Simulation summary

ordered Hf0.5Zr0.5O2 (Pc, no. 7), Y(Hf)-F(O), polar orthorhombic phase, Hf and Zr in alternate (001) planes, charge -1, spin 1/2, on the O site with 1 Hf and 2 Zr at a mean 2.11 Å, about C1 symmetry, nucleus: Y with 7 O at 2.15 to 3.00 Å and 1 F at 2.32 Å, part of the defect, 3.9 Å from the atom with the most spin by DD-PBE0 on HSE06 geometries (remark: this charge is never the stable one) -> spin density integrated over the atom's Voronoi cell 0.001 electrons
Q³ α-cristobalite SiO2(101) surface (4.9 SiOH nm⁻²), band of the bend of OH bonded to Si (mixed with the Si-O stretch of OH bonded to Si; motion of the slab's own bonds; the lower in wavenumber of 2 such; one mode per cell) at the reacting site before the step O-MoCl4* + H2O → O-MoCl3(OH)* + HCl (earlier: MoCl5 binds at O-H and loses Cl as HCl), supercell cross-section 1.6 nm² by r2SCAN+rVV10 (remark: not checked against measurements) -> out-of-plane IR intensity per cell 4.6 km/mol
V_O–H complex near the Si(001)/Si4O5N2 interface, z = 4.7 Å into amorphous Si4O5N2, with z = 0 at interface 1 by r2SCAN meta-GGA (remark: one site in one model; the defect moves or rebonds away from this site; its rebonding leaves an atom further out short of a bond; not checked against measurements) -> binding energy of H relative to a free H atom (positive if bound), charge state +1 before and after binding 3.18 eV, binding energy relative to an isolated H atom with the Fermi level at the Si valence band maximum (positive = bound) 3.18 eV
slab of orthorhombic Hf0.5Zr0.5O2 between the (001) faces of two tungsten electrodes, O atom (bonded to 2 Zr at 2.02 to 2.15 Å and 1 Hf at 2.29 Å; 2.1 Å from the defect's centre; 4.0 Å into the orthorhombic Hf0.5Zr0.5O2 from the electrode's outer plane that the polarization points towards) at an O vacancy (2.0 Å into the orthorhombic Hf0.5Zr0.5O2 from the electrode's outer plane that the polarization points towards) in a stack by r2SCAN ΔSCF (remark: atoms' shifts narrowly missed their lab check; one small model of the interface) -> XPS binding-energy shift of O 1s from the same atom's defect-free value -0.10 eV
titanium diboride (TiB2) (P6/mmm, no. 191), Ga(Ti) center, Δμi ≤ 0 and vacancy E_f ≥ 0 as the only bounds on the rich limits, no limits from other compounds by optB86b-vdW on r2SCAN geometries (remark: not checked against measurements; may not be converged with the cell's size) -> Ga impurity formation energy in the Ti-rich limit, referenced to bulk Ga 5.51 eV, Ga impurity formation energy in the B-rich limit, referenced to bulk Ga 2.22 eV
zinc-blende gallium monophosphide, V(Ga)-Te(P), charge -1, spin 1/2, about Cs symmetry, nucleus: Ga with 4 P at 2.35 to 2.38 Å, 2.35 Å from the atom with the most spin, mean of 2 alike by r2SCAN on HSE06 geometries (remark: the isotropic part lacks core polarization; in a test radical the isotropic part was over 25% off the all-electron value) -> isotropic hf interaction constant a of ⁶⁹Ga -42.8 MHz, dipolar hyperfine coupling T(⁶⁹Ga) (A∥ = A_iso + 2T) 2.24 MHz
diamond cubic elemental silicon, Sb(Si)-C(Si), μ_tot(q = +1) = 0 μB, μ_tot(q = 0) = 1 μB by DD-r2SCAN + one-dimensional multiphonon theory with HSE06 coupling (remark: the pair isn't bound at some charges; from an extrapolated curve; near or past the s-wave limit, so it only shows fast capture; such values missed their lab check badly, and real capture can be far faster) -> direct nonradiative multiphonon electron capture cross section at room temperature, initial charge state +1 1.7e-12 cm²
O-site C near the a-HfO2/a-In2O3 interface, z = 6.4 Å into amorphous In2O3, with z = 0 at interface 1 by r2SCAN meta-GGA (remark: one site in one model; one charge is only metastable; the glass itself may hold the carrier; includes a wider rearrangement of the stack; a lower state of another sort isn't counted; an unsure charge correction; the same calculation in HSE06 missed its lab check) -> E(+6/+4) − EV, with EV of amorphous In2O3 2.07 eV
ligand-exchange pathway from ZrHCl3 + SiH4 to ZrH2Cl2 + SiH3Cl in the gas phase by ωB97X-D3(BJ) -> r(Zr–H) for the bond formed in the first product 1.83 angstrom, MBO of the newly formed Zr–H bond in product 1 0.97, Hirshfeld partial charge on the Zr atom of the first product 0.67 e, interatomic distance R(Si-Cl) of the newly created bond in the second product 2.05 angstrom, MBO of the newly formed Si–Cl bond in product 2 1.13, q_Hirshfeld(Si) in product 2 0.34 e
Pbca HfO2 with 3.12% Mg cation-site substitution, 1.56% compensating O-site vacancies and 1.56% uncompensated O-site vacancies, zero external stress, random alloy modelled by one Hf31MgO62 SQS by GGA-PBEsol (remark: not checked against measurements) -> energy relative to the polar orthorhombic Pca2_1 phase -12.2 meV per formula unit
beta-Si3N4 (P63/m), Hg on Si's site, charge +1, spin 3/2, about C1 symmetry, nucleus: Si with 4 N at 1.71 to 1.74 Å, 1.74 Å from the atom with the most spin, the higher in isotropic coupling's size of 2 such by r2SCAN on HSE06 geometries (remark: the ground state is unsure) -> spin density integrated over the atom's Voronoi cell -0.002 electrons
amorphous In-Zn oxide (In:Zn = 1:2), In atom (bonded to 6 O; 3.80 Å from the defect) at interstitial H (charge -1; as H on metal; nearest metals Zn at 1.6 Å, In at 1.9 Å, Zn at 2.1 Å, Zn at 2.6 Å and Zn at 3.2 Å) by r2SCAN meta-GGA (remark: not checked against measurements; a learned potential made the glass; usually not the lowest form at this charge; without the cell's charged background, about 0.2 eV higher per unit of positive charge; with the core hole its sign may differ) -> In 1s BE shift (initial state only) vs. mean In BE of the defect-free film -0.41 eV, initial-state In 1s core-level binding energy shift relative to the same atom in the defect-free structure -0.11 eV
Ni2Al3 (P-3m1, no. 164), vacancy-mediated ruthenium diffusion, substitutional on the Al site, paired with V_Al by r2SCAN meta-GGA (remark: not checked against measurements; activation energies built on it missed their lab check) -> migration energy in the (001) plane 1.44 eV, upper bound on the migration barrier for three-dimensional diffusion 1.65 eV, E_saddle,max (solute hops) − E_min (solute–vacancy pair) 1.44 eV
amorphous In-Ga oxide (In:Ga = 1:2), In atom (bonded to 5 O and 1 H; to 5 O without the defect; 2.38 Å from the defect) at interstitial H (charge -1; as H on metal; nearest metals Ga at 1.8 Å, In at 2.1 Å, In at 2.4 Å, In at 3.3 Å and Ga at 3.5 Å) by r2SCAN meta-GGA (remark: such values missed their lab check, which had only other elements; a learned potential made the glass; usually not the lowest form at this charge; includes a lasting rearrangement of the glass) -> ¹¹⁵In NMR quadrupolar coupling parameter C_Q -233 MHz, EFG asymmetry parameter η 0.88
hydroxylated monoclinic HfO2 (001) facet with 7.6 μ-OH groups per nm², Cl atom (in Cl5Si2; bonded to Si; Cl-Si 2.23 Å) of the adsorbed product of the step O-H* + Si2Cl6 → O-Si(SiCl3)Cl2* + HCl (SiCl3 = trichlorosilyl), coverage = 0.95/nm2 by r2SCAN ΔSCF on r2SCAN+rVV10 geometries (remark: its lab check passed, but had no case like this; the product may have lower forms) -> BE(Cl 2p3/2) relative to E_vac of the surface prior to adsorption (single-line experimental calibration) 203.19 eV
4H-carborundum (P6_3mc, no. 186), La(C) center, 4H polytype, hexagonal C site, charge state +3, La relaxed off-center, free-carrier scattering neglected, defect concentration 1×10²⁰ cm⁻³, RTA at 300 K by HSE06 (partly with r2SCAN force constants) + T-matrix and Boltzmann transport (remark: the same calculation in r2SCAN missed its lab check on dopants that give free carriers; the defect's scattering is probably a little low; from a small supercell, whose images affect the defect strongly) -> frequency at which the cumulative κL reaches 50% of its total 2.1 THz, phonon mean free path ℓ at which the normalised accumulated κ is 50% 870 nm
α-aluminum(III) oxide (R-3c, no. 167), Zr(Al)-Hf(Al), charge -1, spin 1/2, about C1 symmetry, nucleus: O with 3 Al at 1.83 to 2.12 Å and 1 Hf at 2.12 Å, 3.29 Å from the atom with the most spin by HSE06 hybrid DFT -> isotropic hyperfine parameter a for ¹⁷O -5.27 MHz, anisotropic part b of the ¹⁷O hyperfine interaction (A∥ = a_iso + 2b) -4.03 MHz, quadrupolar coupling constant χ of oxygen-17 2.72 MHz, EFG asymmetry parameter η 0.57, spin density integrated over the atom's Voronoi cell 0.048 electrons, s-projected spin magnetization within the atom's PAW sphere 0.001 electrons
CH2CH2OH adsorbed on Mo(110) with a precoverage of 1.8 CH2CHCHCH2 nm⁻², cell cross-section 1.12 nm^2 by RPBE//rev-vdW-DF2 (remark: the same calculation in rev-vdW-DF2 missed its lab check on clean surfaces; the layer has a lower arrangement that the search missed) -> formation energy w.r.t. CH4(g) + H2O(g) + H2(g) 2.54 eV, change in adsorption energy relative to the clean surface (positive = weaker binding) 0.34 eV
θ-TaN(0001), with a full layer of NH in the places of the next N, reaction N-H* + MoO2Cl2 → N-MoO2Cl* + HCl (first ligand exchange), periodic surface cell, 0.89 nm² by RPBE//r2SCAN+rVV10 (remark: not checked against measurements; its electronic state is in doubt) -> energy change on going from the separated reactants to the separated products 0.01 eV
metal-ferroelectric-metal stack of (001)-oriented Pca2_1 Hf0.5Zr0.5O2 and Si-terminated CoSi2(001) at zero bias, 8 cation planes thick, ordered alloy, fluorite-type CoSi2 strained to fit the film, abrupt single-domain model, polarization counted from cubic fluorite, with 1 O removed for each outermost cation at its top interface, polarized away from the top interface by TASK on r2SCAN+rVV10 geometries (remark: not checked against measurements; the electrode is strained by up to 5.1%) -> internal electric field along the film normal (positive along the polarization) 0.7 MV/cm
ferroelectric Pca2_1 Hf0.5Zr0.5O2(001) film sandwiched between Ti-terminated TiN(111) electrodes under short-circuit conditions, 8 cation planes thick, ordered alloy, at -1% biaxial strain, rock-salt TiN strained to fit the film, abrupt single-domain model, polarization counted from cubic fluorite by TASK on r2SCAN+rVV10 geometries (remark: not checked against measurements) -> internal electric field along the film normal (positive along the polarization) -0.1 MV/cm
slab model of the orthorhombic Pca21 ZrO2 (011) surface (free-standing, 8 cation layers), polar c axis, 3 O replaced with F (2 F per O) on each face of a 38 Å² surface cell by one-shot HSE06 on r2SCAN+rVV10 orbitals and geometries (remark: not checked against measurements; the k-mesh can miss a band edge) -> χ (P⁺ surface) 4.10 eV, P− surface electron affinity 4.47 eV
gas-phase abstraction Co(EtCp)2 + H → Co(cyclo[C(CHCH3)CHCHCHCH])(EtCp) + H2 by ωB97X-D3(BJ) -> ΔS‡(298 K, 1 bar) from separated reactants on the triplet surface -92.2 J/(mol K), ΔZPVE from separated reactants to the transition state on the triplet PES -7.2 kJ mol⁻¹
amorphous Ga2O3, reaction Ga-O + NH3 → Ga-NH2 + H-O of one molecule with one Ga-O bond, at one 1.84 Å bond picked as typical, with the attacked Ga bonded to 4 O, and the leaving O to 3 Ga at angles of 114° and 114° to the bond by transition-state theory on r2SCAN+rVV10 (remark: not checked against measurements; a learned potential made the glass; other bonds change too; may be several orders of magnitude too high; the search is unsure in glasses with a metal; includes the molecule's move from another atom, where it may react more easily; the attacked bond doesn't fully break; no tunnelling or back reaction) -> log₁₀ k (k in s⁻¹, from the reactant complex, 25 °C) -21.9
polar ZrO2 (Pca2_1, No. 29) with 12.5% Al occupancy of the cation positions, the dopants grouped on adjoining sites and 3.12% of the O positions left empty to compensate, Pbcm-mediated uniform switching, O displaced through the metal planes, Zr28Al4O62 supercell, no external stress by r2SCAN+rVV10 (remark: this method missed its lab check; real films switch at far lower fields) -> forward-switching intrinsic Ec, from the steepest gradient of the energy–polarization path 13.8 MV/cm, intrinsic coercive field for backward switching, from the steepest slope of the energy path 11.2 MV/cm
amorphous multicomponent oxide with In, Ga and Zn cations in a mole ratio of 2:1:3, O atom (of those within 4 Å) whose 1s level changes most at an O vacancy (charge +2) by HSE06 on r2SCAN geometries (remark: such values missed their lab check; a learned potential made the glass; some sites include a lasting rearrangement of the glass) -> mean abs(C_Q) of ¹⁷O over 30 sites 2.94 MHz, minimum magnitude of the ¹⁷O quadrupolar coupling constant C_Q over 30 sites 1.06 MHz, largest absolute ¹⁷O quadrupole coupling constant C_Q among 30 sites 6.43 MHz, 1σ scatter of absolute ¹⁷O C_Q values over 30 sites 1.42 MHz, mean magnitude of the ¹⁷O quadrupolar coupling constant C_Q over the 3 sites coordinated by 3 In and 1 Zn 2.10 MHz, magnitude of the ¹⁷O quadrupole coupling constant C_Q (e²qQ/h), mean of 5 sites bonded to 1 In, 1 Ga and 2 Zn 2.81 MHz
AlCl3* → AlCl2* + Cl* step on Al-terminated Al3Ta(110) at a CH3O precoverage of 8.6 nm⁻², cell cross-section 1.4 nm^2 by harmonic transition-state theory on r2SCAN+rVV10//rev-vdW-DF2 (remark: the same calculation in rev-vdW-DF2 missed its lab check on clean surfaces' barriers; the surface itself rearranges; the layer rearranges into a lower form than its reference; it may split as it lands; the saddle has no imaginary mode on a rigid slab; counts from the reactant's rearranged layer; the top may be too high, as its layer is in a higher form than the reactant's; may be too fast, as any rise to the separated fragments isn't counted) -> log10(kf/s⁻¹) at 200 °C -4.3, log10(kf/s⁻¹) at 300 °C -1.8, log10(kf/s⁻¹) at 400 °C 0.0
the aqueous cleavage of the Sn-O bond of Sn(CH3)(OH)2-OSn(OH)2CH3 (a cluster model of a tin-oxo resist) by HF2⁻, 3 further explicit waters, etchant at 1 mol/L, a path on which the metal first binds the new group by PBE0-D3(BJ)/SMD//B3LYP-D4 (remark: this method missed its lab check; in ωB97M-V/SMD it lies below a neighboring minimum, so is no barrier from that side; includes the metal's uptake of water; the metal may hold too few waters; forms with a further bridge, which can be much lower, were left out) -> ΔG at 25 °C from the separated reactants to the first transition state (Sn–F bond formation with hydrogen transfer) 14.0 kJ mol⁻¹
gaseous CoCp(C2Me2), name: (2-butyne)(cyclopentadienyl)cobalt by binary-encounter-Bethe (BEB) theory on G0W0 levels//ωB97X-D3(BJ) (remark: not checked against measurements; a ground state's spin is unsure) -> total ionization cross section at an incident electron energy of 50 eV 25.1 Å², total ionization cross section at an incident electron energy of 70 eV 26.7 Å², total ionization cross section at an incident electron energy of 100 eV 26.3 Å², total ionization cross section at an incident electron energy of 200 eV 21.4 Å², total ionization cross section at an incident electron energy of 500 eV 13.0 Å², total ionization cross section at an incident electron energy of 1000 eV 8.01 Å²
a Ge dangling bond (backed by three Ge) with B in place of the Ge near the interface of GeO2 on Ge(001), 0.8 Å into the Ge from interface 1 by TASK (remark: one site in one model; shallow levels aren't counted) -> preferred charge state for a Fermi level at the Ge valence-band edge 0.00 e, stable charge state with the Fermi level at the conduction band minimum of Ge -1 e
near-interface V_As at the cation-terminated In0.5Ga0.5As(001)/Al2O3 interface, depth 2.0 Å into In0.5Ga0.5As from interface 1 (top cation-terminated In0.5Ga0.5As(001)/Al2O3 interface), bonded to 2 Ga and 2 In by r2SCAN meta-GGA (remark: one site in one model; shallow levels aren't counted; includes a wider rearrangement of the stack) -> stable charge state for EF from EV to EC in In0.5Ga0.5As 1 e
RuAl (Pm-3m), adsorbed atomic H on the (110) surface, unreconstructed, with the step along [1-11], on the vicinal (5 4 -1) surface with terraces 10.9 Å wide, one H per 10.3 Å of step, with H at the step, bonded to 1 Ru of the step's edge and 1 Ru of the terrace by GGA-PBEsol (remark: not checked against measurements; on a coarse k-mesh; may be a saddle) -> relative energy (lowest-energy step site set to zero) 0.12 eV